Formula & System & Functional & Remark & d_Au–N (4 nearest N) [Å] & Au–N bond-stretching stiffness for each of the 4 N atoms closest to Au [eV/Å²] \\
\hline
wurtzite aluminum nitride & point defect Au_Al, charge +1, 3 unpaired electrons & HSE & from a small supercell, whose images affect the defect strongly & 2.11 & 5.4 \\